DFT results

Calculations on ordered Sn0.5Ge0.25Si0.25 in Cm, No. 8 with r²SCAN (remark: doubtful: it includes the strain energy of another functional's geometry) yield an excess enthalpy over a mechanical mixture of R3m Ge3Si and R3m Sn3Si of 8.826 meV/atom.